Simulation summary

We ran PBEsol ΔSCF on r2SCAN geometries on a vacancy of Ga next to interstitial H in zinc-blende GaAs in F-43m (charge -2, atom: As with 3 Ga at 2.41 to 2.42 Å, 2.2 Å from the defect) (remark: such values missed their lab check; one k-point can split like atoms by about 0.3 eV) and found that its core-level As 3d binding-energy shift (relative to the perfect crystal) is -1.02 eV.